Relaxed structures from a DFT study of interstitial O near the interface of orthorhombic Hf0.5Zr0.5O2(100) on amorphous SiO2

They can include metastable forms and reference structures, such as a clean host or a free molecule. Learned potentials proposed many of the starting structures, and made any amorphous part.

A periodic cell (Hf25O175Si37Zr25, charge +1, net moment 1 μB), relaxed in r2SCAN:
262
Lattice="11.3069 0 0 0.0483 11.343 0 0 0 25.8547" pbc="T T T"
O 11.175 10.272 0.015
O 6.721 1.057 0.147
O 2.852 6.008 0.148
O 4.922 7.656 0.215
O 7.244 8.834 0.247
O 9.296 1.869 0.273
O 0.322 6.768 0.299
O 4.858 4.101 0.392
O 2.433 10.921 0.365
Zr 2.418 1.835 0.933
Zr 9.104 4.106 0.926
Hf 1.077 4.963 0.926
Hf 3.537 9.296 1.052
Zr 11.284 8.599 1.16
Hf 5.902 2.765 1.343
Zr 4.631 5.836 1.265
Zr 6.824 10.689 1.264
Hf 10.46 0.601 1.42
Hf 8.219 7.388 1.38
O 8.791 10.724 1.73
O 4.247 1.576 1.769
O 10.909 3.669 1.811
O 6.582 6.183 1.838
O 1.846 8.432 1.872
O 0.934 1.076 2.45
O 7.684 3.306 2.416
O 2.023 3.399 2.431
O 5.322 10.075 2.41
O 9.908 7.914 2.538
O 3.211 5.574 2.648
O 8.888 5.596 2.566
O 4.153 7.91 2.647
O 6.481 1.012 2.734
O 11.034 10.223 2.671
O 0.698 6.104 2.918
O 5.287 4.004 2.998
O 7.481 8.652 2.963
O 3.008 10.704 3.017
O 9.782 1.602 3.101
Zr 4.596 0.495 3.607
Zr 0.259 2.838 3.598
Zr 7.053 5.1 3.627
Zr 2.415 7.315 3.599
Zr 9.263 9.685 3.699
Hf 5.642 8.578 3.949
Hf 7.946 1.802 4.003
Hf 3.425 4.063 3.997
Hf 10.3 6.288 3.988
Hf 1.252 10.87 3.965
O 3.487 1.968 4.451
O 10.327 4.226 4.501
O 5.813 6.516 4.453
O 1.235 8.78 4.486
O 8.084 11.086 4.518
O 0.504 1.268 5.026
O 9.567 8.079 5.04
O 5.059 10.326 5.04
O 7.293 3.544 5.051
O 2.749 5.796 5.105
O 1.673 3.539 5.218
O 8.464 5.818 5.202
O 6.176 1.282 5.324
O 3.934 8.069 5.251
O 10.706 10.372 5.264
O 4.68 4.232 5.705
O 0.178 6.508 5.7
O 6.954 8.798 5.674
O 2.468 11.061 5.71
O 9.162 2.001 5.752
Zr 0.069 8.619 6.248
Zr 2.308 1.784 6.271
Zr 9.106 4.072 6.275
Zr 4.578 6.327 6.257
Zr 6.855 10.878 6.276
Hf 10.363 0.621 6.596
Hf 5.861 2.864 6.646
Hf 1.358 5.115 6.624
Hf 8.129 7.412 6.566
Hf 3.653 9.664 6.602
O 6.437 6.217 7.093
O 1.92 8.546 7.119
O 4.141 1.719 7.19
O 10.944 3.958 7.155
O 8.68 10.82 7.169
O 0.822 1.116 7.596
O 9.891 7.947 7.633
O 7.627 3.419 7.717
O 3.139 5.635 7.669
O 5.414 10.216 7.691
O 8.793 5.678 7.832
O 4.277 7.959 7.849
O 11.037 10.206 7.834
O 1.986 3.378 7.92
O 6.526 1.144 7.975
O 0.747 6.261 8.324
O 7.522 8.543 8.323
O 9.759 1.742 8.427
O 5.248 3.956 8.405
O 3.063 10.804 8.362
Zr 2.483 7.41 8.836
Zr 0.165 2.886 8.939
Zr 6.958 5.206 8.887
Zr 9.222 9.736 8.884
Zr 4.741 0.622 8.959
Hf 1.214 10.849 9.128
Hf 10.21 6.434 9.171
Hf 7.925 1.918 9.344
Hf 3.426 4.032 9.297
Hf 5.718 8.683 9.257
O 5.707 6.601 9.665
O 1.256 8.79 9.681
O 10.336 4.38 9.842
O 3.527 1.973 9.938
O 8.273 11.265 9.974
O 0.61 1.22 10.114
O 2.736 5.805 10.23
O 9.613 8.161 10.228
O 5.039 10.408 10.344
O 7.294 3.695 10.418
O 8.42 5.978 10.393
O 10.729 10.383 10.392
O 3.885 8.15 10.498
O 6.174 1.425 10.615
O 1.604 3.542 10.608
O 7.003 8.961 10.923
O 4.653 4.27 11.042
O 0.074 6.613 11.005
O 2.321 10.905 11.087
O 9.159 2.21 11.153
Zr 4.484 6.339 11.426
Zr 2.196 1.608 11.49
Zr 9.033 4.287 11.506
Zr 0.179 8.702 11.473
Hf 10.019 0.438 11.678
Zr 6.754 10.978 11.701
Hf 1.227 5.257 11.811
Hf 8.24 7.573 11.804
Hf 3.538 9.521 11.988
Hf 5.915 3.038 12.128
O 6.405 6.381 12.139
O 1.904 8.466 12.379
O 10.874 4.007 12.508
O 0.301 1.501 12.615
O 8.483 11.109 12.597
O 2.977 5.87 12.796
O 3.519 1.157 12.948
O 9.87 8.242 12.854
O 8.791 5.838 12.998
O 10.982 10.384 13.005
O 6.093 1.253 13.12
O 4.628 7.771 13.124
O 5.075 10.427 13.12
O 7.462 3.835 13.239
O 1.911 3.326 13.262
Si 0.301 2.896 13.408
Si 6.115 7.271 13.541
O 7.283 8.338 13.488
O 4.583 3.522 13.595
O 0.772 5.92 13.733
Si 4.765 0.561 13.839
Si 10.248 9.333 14.008
Si 7.819 5.188 14.156
Si 2.251 6.14 14.281
O 2.66 9.877 14.285
Si 3.19 3.547 14.373
O 6.494 6.073 14.605
O 0.204 8.691 14.816
O 11.066 2.712 14.864
O 3.176 10.905 14.949
O 2.872 4.929 15.148
O 9.137 9.636 15.134
O 2.514 7.461 15.185
Si 1.695 8.819 15.321
O 4.995 0.923 15.437
O 2.922 2.39 15.476
O 8.681 5.019 15.509
O 0.335 0.297 15.981
Si 11.061 1.795 16.191
Si 4.187 1.973 16.403
O 9.494 7.388 16.447
O 9.5 1.636 16.567
O 5.03 3.354 16.615
Si 9.138 8.966 16.632
Si 9.403 5.799 16.748
O 1.658 9.505 16.771
O 10.81 5.042 17.041
Si 0.451 10.536 17.19
O 0.558 2.652 17.297
O 7.497 3.147 17.33
O 7.716 9.146 17.423
O 10.357 9.732 17.404
Si 8.696 2.218 17.842
Si 6.062 3.687 17.815
O 3.738 1.47 17.882
Si 11.101 3.835 18.107
O 6.132 5.251 18.239
O 8.665 5.622 18.16
O 0.732 0.041 18.518
O 8.097 0.965 18.644
O 9.75 3.123 18.69
Si 7.045 8.938 18.917
O 5.614 2.8 19.09
Si 7.39 5.87 19.091
O 5.426 9.024 19.172
O 0.699 4.34 19.314
Si 4.303 1.895 19.365
O 7.381 7.442 19.39
O 1.268 6.915 19.676
O 7.716 10.03 19.894
Si 8.41 0.111 19.973
O 0.546 9.392 20.043
Si 0.271 10.966 20.004
O 4.747 0.562 20.136
O 10.021 11.23 20.148
O 3.328 2.694 20.4
Si 1.168 5.448 20.362
O 3.061 8.741 20.424
O 7.521 5.092 20.494
Si 1.525 8.248 20.568
Si 4.667 8.788 20.611
O 2.634 5.127 20.928
O 0.966 0.46 21.141
O 7.936 0.976 21.223
O 5.093 4.425 21.212
Si 3.587 3.946 21.435
O 5.174 7.438 21.351
O 0.172 5.523 21.641
Si 4.692 0.167 21.712
Si 6.59 4.649 21.74
O 5.064 9.94 21.682
O 1.028 7.955 22.086
O 3.254 0.419 22.34
O 7.183 3.282 22.333
Si 7.214 1.683 22.444
Si 1.69 0.667 22.555
O 5.735 1.05 22.575
Si 0.428 6.621 22.813
O 6.497 5.8 22.878
Si 5.447 7.036 22.899
O 3.392 3.693 23.031
O 1.405 2.149 23.14
O 4.068 6.689 23.652
O 10.374 6.758 23.665
O 6.143 8.251 23.737
O 1.227 10.93 23.661
O 8.092 1.381 23.775
O 1.593 6.214 23.842
Si 2.52 2.86 24.119
Si 2.799 6.949 24.654
O 3.313 1.733 24.95
O 2.626 8.478 25.159
Si 5.861 8.687 25.247
Si 1.13 11.102 25.247
Si 7.92 1.89 25.272
Si 10.173 6.433 25.253
O 1.873 3.584 25.475
O 10.673 4.783 25.505
O 7.427 3.394 25.629
O 5.191 10.111 25.64
O 0.584 1.228 25.774
O 8.627 5.888 25.804
O 9.668 7.982 25.839

A periodic cell (Hf25O175Si37Zr25, charge -1, net moment 1 μB), relaxed in r2SCAN:
262
Lattice="11.3069 0 0 0.0483 11.343 0 0 0 25.8547" pbc="T T T"
O 9.665 7.978 0.012
O 11.175 10.251 0.024
O 6.714 1.041 0.134
O 9.289 1.844 0.247
O 2.861 5.996 0.169
O 4.925 7.63 0.228
O 0.322 6.764 0.322
O 7.242 8.822 0.25
O 4.867 4.102 0.383
O 2.429 10.909 0.377
Zr 9.092 4.1 0.929
Hf 1.075 4.954 0.947
Zr 2.403 1.826 0.954
Hf 3.539 9.296 1.09
Zr 11.278 8.592 1.195
Hf 5.892 2.755 1.341
Zr 4.629 5.816 1.301
Zr 6.819 10.68 1.274
Hf 10.444 0.591 1.431
Hf 8.212 7.381 1.402
O 8.783 10.714 1.726
O 4.236 1.572 1.768
O 10.895 3.656 1.805
O 6.582 6.173 1.844
O 1.843 8.421 1.879
O 7.67 3.296 2.406
O 2.003 3.394 2.42
O 5.305 10.06 2.406
O 0.921 1.068 2.461
O 8.88 5.586 2.566
O 9.898 7.904 2.562
O 6.467 1 2.72
O 3.185 5.561 2.66
O 4.141 7.892 2.659
O 11.019 10.217 2.68
O 0.68 6.091 2.927
O 5.268 4.007 2.982
O 7.468 8.646 2.961
O 2.994 10.691 3.017
O 9.765 1.595 3.091
Zr 4.588 0.488 3.625
Zr 0.24 2.832 3.613
Zr 7.044 5.093 3.644
Zr 2.405 7.304 3.628
Zr 9.257 9.671 3.734
Hf 7.929 1.787 4.012
Hf 3.406 4.054 4.015
Hf 10.286 6.277 4.015
Hf 5.634 8.565 3.968
Hf 1.24 10.861 3.987
O 3.456 1.96 4.431
O 10.3 4.21 4.495
O 5.797 6.499 4.45
O 1.224 8.771 4.488
O 8.06 11.072 4.507
O 0.481 1.264 5.044
O 7.268 3.529 5.046
O 5.037 10.311 5.026
O 2.73 5.789 5.121
O 9.548 8.068 5.061
O 1.647 3.539 5.204
O 8.45 5.802 5.207
O 6.148 1.267 5.294
O 3.924 8.052 5.257
O 10.697 10.357 5.264
O 9.141 1.979 5.734
O 4.657 4.222 5.697
O 0.159 6.495 5.707
O 6.939 8.776 5.667
O 2.44 11.053 5.715
Zr 2.268 1.789 6.291
Zr 9.087 4.054 6.296
Zr 4.55 6.32 6.291
Zr 0.063 8.611 6.284
Zr 6.823 10.863 6.292
Hf 10.35 0.608 6.629
Hf 5.833 2.848 6.643
Hf 8.108 7.399 6.605
Hf 3.609 9.645 6.624
Hf 1.343 5.112 6.659
O 4.114 1.695 7.132
O 10.923 3.945 7.148
O 6.411 6.198 7.093
O 1.907 8.487 7.115
O 8.672 10.772 7.152
O 5.373 10.187 7.642
O 0.815 1.116 7.654
O 7.604 3.397 7.71
O 3.125 5.624 7.691
O 9.887 7.932 7.656
O 8.763 5.663 7.837
O 11.061 10.201 7.831
O 6.486 1.115 7.917
O 1.967 3.375 7.885
O 4.241 7.935 7.865
O 0.728 6.232 8.342
O 7.497 8.507 8.323
O 9.72 1.694 8.358
O 5.222 3.918 8.394
O 3.019 10.771 8.368
Zr 4.686 0.629 8.937
Zr 6.923 5.188 8.918
Zr 2.474 7.4 8.921
Zr 9.253 9.695 8.882
Zr 0.149 2.86 8.958
Hf 10.202 6.372 9.219
Hf 1.202 10.855 9.245
Hf 7.888 1.907 9.31
Hf 3.396 4.038 9.322
Hf 5.679 8.644 9.271
O 5.649 6.548 9.669
O 1.208 8.78 9.672
O 10.255 4.33 9.796
O 8.044 11.152 9.828
O 3.451 1.969 9.858
O 0.522 1.227 10.236
O 9.565 8.123 10.245
O 5.084 10.414 10.223
O 2.72 5.794 10.262
O 7.253 3.659 10.414
O 8.378 5.939 10.415
O 10.678 10.384 10.365
O 1.531 3.555 10.511
O 6.087 1.419 10.578
O 3.848 8.165 10.565
O 9.172 2.142 10.906
O 6.889 8.847 10.939
O 11.313 6.498 11.034
O 4.607 4.231 11.067
O 2.308 10.914 11.177
Zr 9.002 4.223 11.499
Zr 4.43 6.369 11.476
Zr 0.073 8.65 11.451
Zr 2.239 1.75 11.596
Zr 6.595 10.915 11.573
Hf 10.229 0.591 11.772
Hf 8.215 7.552 11.845
Hf 1.203 5.143 11.966
O 8.556 10.805 11.993
Hf 5.879 3.007 12.157
O 6.372 6.37 12.174
O 1.75 8.31 12.344
Hf 3.309 9.506 12.305
O 10.82 3.889 12.539
O 0.579 1.481 12.746
O 3.788 1.258 12.83
O 2.931 5.961 12.828
O 9.881 8.176 12.917
O 2.238 3.439 12.977
O 8.789 5.816 12.984
O 10.939 10.349 12.986
O 6.314 1.18 13.132
O 5.122 10.414 13.08
O 7.456 3.837 13.201
O 4.617 7.762 13.207
O 9.57 1.716 13.418
Si 10.913 2.566 13.513
O 7.282 8.316 13.526
Si 6.102 7.253 13.581
O 4.767 3.562 13.712
Si 4.928 0.56 13.763
O 0.752 5.85 13.836
Si 10.329 9.28 14.041
Si 7.825 5.165 14.141
O 2.695 9.925 14.187
Si 3.244 3.587 14.265
Si 2.236 6.163 14.351
O 6.527 6.058 14.64
O 0.293 8.763 14.871
O 0.144 2.857 14.979
O 2.938 4.933 15.129
O 9.176 9.611 15.13
O 2.508 7.487 15.217
Si 1.873 8.981 15.195
O 4.838 0.731 15.382
O 2.939 2.406 15.361
O 8.729 4.987 15.478
O 0.424 0.354 16.018
Si 11.235 1.874 16.235
Si 4.135 1.904 16.306
O 9.643 1.761 16.549
O 5.106 3.197 16.548
O 9.55 7.364 16.455
Si 9.222 8.953 16.626
Si 9.436 5.771 16.721
O 1.792 9.582 16.724
O 10.825 5.012 17.084
Si 0.554 10.531 17.158
O 7.544 3.099 17.354
O 7.793 9.136 17.424
O 10.445 9.726 17.386
O 0.66 2.654 17.451
O 3.671 1.457 17.813
Si 8.787 2.213 17.831
Si 6.075 3.585 17.774
O 8.642 5.597 18.107
Si 11.131 3.835 18.173
O 6.111 5.158 18.199
O 0.79 -0.001 18.535
O 8.213 0.907 18.584
O 9.777 3.12 18.755
Si 7.084 8.922 18.892
Si 7.362 5.825 19.025
O 5.59 2.715 19.052
O 5.467 9.054 19.17
Si 4.237 1.862 19.297
O 7.333 7.398 19.331
O 0.697 4.378 19.386
O 1.34 6.935 19.725
Si 8.46 0.087 19.947
O 7.777 9.995 19.884
Si 0.308 10.954 20.007
O 4.627 0.519 20.088
O 0.549 9.377 20.104
O 10.063 11.231 20.195
O 3.305 2.693 20.36
O 7.51 5.084 20.449
Si 1.201 5.475 20.412
O 3.096 8.802 20.447
Si 1.575 8.271 20.61
Si 4.709 8.822 20.608
O 2.659 5.123 20.98
O 1.006 0.452 21.145
O 7.929 0.972 21.168
O 5.11 4.364 21.199
Si 3.597 3.908 21.43
O 5.179 7.46 21.354
Si 4.679 0.182 21.677
Si 6.604 4.641 21.708
O 0.191 5.565 21.677
O 5.132 9.971 21.676
O 1.102 7.969 22.138
O 7.248 3.296 22.304
O 3.268 0.391 22.379
Si 7.225 1.695 22.394
O 5.717 1.127 22.478
Si 1.701 0.65 22.571
O 6.498 5.795 22.841
Si 0.459 6.649 22.854
Si 5.448 7.031 22.897
O 3.413 3.643 23.026
O 1.411 2.133 23.151
O 8.059 1.361 23.748
O 4.075 6.669 23.654
O 10.398 6.795 23.691
O 6.142 8.235 23.749
O 1.223 10.918 23.674
O 1.608 6.201 23.878
Si 2.528 2.843 24.133
Si 2.821 6.941 24.681
O 3.314 1.717 24.967
O 2.648 8.47 25.168
Si 7.909 1.873 25.254
Si 10.176 6.436 25.275
Si 5.854 8.667 25.263
Si 1.126 11.087 25.263
O 1.873 3.577 25.477
O 10.671 4.785 25.508
O 7.426 3.379 25.611
O 5.183 10.092 25.645
O 0.578 1.213 25.781
O 8.625 5.885 25.804

A periodic cell (Hf25O175Si37Zr25, charge +2), relaxed in r2SCAN:
262
Lattice="11.3069 0 0 0.0483 11.343 0 0 0 25.8547" pbc="T T T"
O 11.177 10.267 0.027
O 6.721 1.056 0.148
O 2.85 5.997 0.112
O 4.914 7.662 0.226
O 7.245 8.832 0.249
O 9.294 1.869 0.272
O 0.33 6.765 0.297
O 2.444 10.927 0.342
O 4.861 4.116 0.385
Zr 9.099 4.097 0.932
Zr 2.4 1.832 0.959
Hf 1.074 4.967 0.965
Hf 3.564 9.336 1.109
Zr 11.291 8.594 1.168
Hf 5.896 2.765 1.336
Zr 4.634 5.846 1.271
Zr 6.829 10.69 1.261
Hf 10.454 0.598 1.421
Hf 8.217 7.383 1.381
O 8.791 10.723 1.729
O 4.239 1.577 1.769
O 10.908 3.664 1.816
O 6.583 6.182 1.837
O 1.861 8.432 1.859
O 7.675 3.301 2.415
O 2.014 3.386 2.44
O 5.318 10.067 2.404
O 0.931 1.067 2.451
O 9.906 7.91 2.535
O 3.175 5.565 2.613
O 8.884 5.59 2.565
O 6.472 1.009 2.734
O 4.155 7.897 2.662
O 11.032 10.216 2.674
O 0.687 6.107 2.911
O 5.276 4.018 2.984
O 7.482 8.649 2.963
O 3.008 10.69 2.988
O 9.778 1.599 3.1
Zr 4.6 0.494 3.616
Zr 0.247 2.83 3.613
Zr 7.053 5.095 3.63
Zr 2.416 7.307 3.61
Zr 9.263 9.68 3.703
Hf 7.942 1.797 4.006
Hf 3.422 4.06 3.989
Hf 10.292 6.287 3.993
Hf 5.65 8.569 3.958
Hf 1.252 10.864 3.968
O 3.488 1.967 4.442
O 10.326 4.226 4.502
O 5.814 6.51 4.453
O 1.239 8.777 4.479
O 8.083 11.082 4.516
O 0.504 1.26 5.026
O 7.289 3.538 5.049
O 9.567 8.075 5.041
O 5.06 10.319 5.034
O 2.753 5.788 5.09
O 1.672 3.533 5.217
O 8.463 5.813 5.202
O 6.174 1.275 5.324
O 3.934 8.06 5.257
O 10.711 10.366 5.266
O 9.164 1.997 5.748
O 4.678 4.225 5.698
O 0.186 6.509 5.692
O 6.956 8.793 5.674
O 2.48 11.058 5.694
Zr 2.309 1.781 6.273
Zr 9.101 4.067 6.28
Zr 4.583 6.318 6.261
Zr 0.068 8.614 6.254
Zr 6.855 10.873 6.28
Hf 10.362 0.617 6.601
Hf 5.856 2.859 6.649
Hf 1.355 5.11 6.621
Hf 8.13 7.407 6.57
Hf 3.654 9.658 6.604
O 6.439 6.215 7.093
O 1.917 8.548 7.122
O 4.141 1.712 7.184
O 10.942 3.959 7.152
O 8.68 10.817 7.169
O 0.823 1.111 7.594
O 9.894 7.944 7.635
O 7.625 3.414 7.716
O 3.134 5.633 7.66
O 5.415 10.208 7.687
O 8.795 5.675 7.832
O 11.038 10.202 7.842
O 1.983 3.377 7.914
O 4.275 7.953 7.851
O 6.52 1.141 7.985
O 0.746 6.261 8.32
O 7.527 8.539 8.321
O 9.754 1.744 8.424
O 5.246 3.959 8.399
O 3.063 10.801 8.356
Zr 2.483 7.401 8.837
Zr 0.159 2.89 8.936
Zr 6.963 5.199 8.891
Zr 9.219 9.736 8.888
Zr 4.738 0.611 8.963
Hf 1.218 10.849 9.131
Hf 10.212 6.43 9.175
Hf 3.426 4.03 9.289
Hf 5.725 8.671 9.254
Hf 7.923 1.915 9.352
O 5.71 6.591 9.665
O 1.278 8.798 9.702
O 10.336 4.384 9.841
O 3.521 1.974 9.912
O 8.273 11.264 9.974
O 0.603 1.22 10.112
O 2.741 5.797 10.227
O 9.62 8.162 10.235
O 5.041 10.39 10.337
O 7.289 3.689 10.419
O 8.423 5.978 10.396
O 10.732 10.384 10.394
O 3.885 8.127 10.494
O 6.171 1.411 10.645
O 1.599 3.545 10.597
O 7.015 8.962 10.917
O 4.646 4.252 11.049
O 0.091 6.626 11.002
O 2.346 10.925 11.098
O 9.165 2.212 11.15
Zr 4.493 6.32 11.43
Zr 2.192 1.631 11.47
Zr 9.026 4.286 11.511
Zr 0.166 8.713 11.474
Hf 10.032 0.448 11.68
Zr 6.767 10.967 11.711
Hf 1.228 5.26 11.813
Hf 8.249 7.572 11.813
Hf 3.563 9.506 11.96
O 6.413 6.386 12.138
Hf 5.903 3.025 12.152
O 1.903 8.509 12.411
O 10.877 4.014 12.5
O 0.314 1.509 12.614
O 8.492 11.121 12.598
O 2.97 5.892 12.797
O 3.58 1.257 12.897
O 9.883 8.24 12.869
O 8.792 5.839 13.001
O 10.986 10.386 13
O 4.633 7.776 13.11
O 5.06 10.439 13.09
O 6.102 1.25 13.179
O 7.458 3.838 13.235
O 1.914 3.347 13.256
Si 0.306 2.907 13.406
Si 6.118 7.279 13.538
O 7.28 8.354 13.48
O 4.597 3.563 13.621
O 0.765 5.939 13.729
Si 4.74 0.555 13.829
Si 10.261 9.341 14.018
Si 7.817 5.189 14.16
Si 2.241 6.155 14.286
O 2.788 9.811 14.312
Si 3.19 3.567 14.377
O 6.498 6.084 14.603
O 3.044 11.042 14.73
O 0.231 8.732 14.829
O 11.057 2.725 14.854
O 9.143 9.639 15.135
O 2.861 4.942 15.153
O 2.513 7.468 15.201
Si 1.719 8.838 15.347
O 4.906 0.84 15.458
O 2.909 2.398 15.465
O 8.677 5.009 15.509
O 0.318 0.306 15.97
Si 11.055 1.807 16.182
Si 4.139 1.95 16.419
O 9.492 7.385 16.439
O 9.496 1.653 16.559
O 5.042 3.292 16.606
Si 9.143 8.964 16.633
Si 9.398 5.797 16.746
O 1.689 9.561 16.777
O 10.808 5.049 17.042
Si 0.444 10.559 17.189
O 0.565 2.663 17.278
O 7.492 3.119 17.364
O 7.723 9.151 17.421
O 10.371 9.722 17.4
Si 6.051 3.651 17.826
O 3.678 1.469 17.896
Si 8.712 2.209 17.856
Si 11.11 3.839 18.1
O 8.648 5.612 18.149
O 6.112 5.218 18.234
O 0.689 0.083 18.513
O 8.15 0.934 18.65
O 9.766 3.122 18.694
Si 7.049 8.935 18.913
O 5.578 2.772 19.097
Si 7.37 5.855 19.076
O 5.432 9.046 19.172
O 0.724 4.341 19.298
Si 4.257 1.886 19.38
O 7.355 7.427 19.365
O 1.278 6.922 19.658
O 7.736 10.007 19.902
Si 8.429 0.088 19.991
O 0.589 9.407 20.001
Si 0.28 10.975 20.005
O 4.686 0.547 20.147
O 10.034 11.204 20.222
Si 1.176 5.455 20.343
O 3.299 2.697 20.422
O 3.077 8.731 20.441
O 7.508 5.086 20.484
Si 1.537 8.252 20.552
Si 4.683 8.796 20.611
O 2.639 5.147 20.928
O 1.005 0.461 21.132
O 7.922 0.968 21.217
O 5.09 4.41 21.227
O 5.205 7.445 21.343
Si 3.576 3.957 21.44
O 0.166 5.529 21.614
Si 4.686 0.165 21.727
Si 6.592 4.644 21.738
O 5.076 9.941 21.695
O 1.006 7.968 22.064
O 7.196 3.283 22.335
O 3.264 0.406 22.4
Si 7.213 1.683 22.438
Si 1.694 0.653 22.561
O 5.728 1.066 22.57
Si 0.416 6.627 22.783
O 6.503 5.796 22.879
Si 5.466 7.04 22.888
O 3.364 3.719 23.039
O 1.407 2.129 23.168
O 4.073 6.707 23.631
O 10.372 6.748 23.655
O 6.15 8.248 23.745
O 1.209 10.917 23.66
O 8.089 1.375 23.773
O 1.588 6.219 23.808
Si 2.511 2.873 24.124
Si 2.796 6.938 24.617
O 3.345 1.778 24.972
Si 10.178 6.424 25.24
O 2.61 8.453 25.176
Si 1.123 11.097 25.244
Si 7.919 1.889 25.267
Si 5.857 8.684 25.251
O 1.858 3.584 25.489
O 10.68 4.781 25.516
O 7.423 3.391 25.631
O 5.185 10.109 25.646
O 0.586 1.225 25.775
O 8.635 5.881 25.802
O 9.677 7.972 25.838
